Simulation summary

| compound | symmetry | system | method | result |
|---|---|---|---|---|
| BaSrZr2O6 | Amm2 | +2.4% biaxial strain in the (100) plane | DFT-PBE | lattice constant a 8.296 Å; lattice constant b 6.088 Å; lattice constant c 6.100 Å; density 5.426 g/cm³; mean distance to the nearest neighbour 2.211 Å; shortest distance from O to its first shell of neighbours 2.062 Å |
| Al5GaN6 | R3, no. 146 | on the lattice of InAl5N6 | DFT-HSE06 | calculated smallest direct gap 4.619 eV |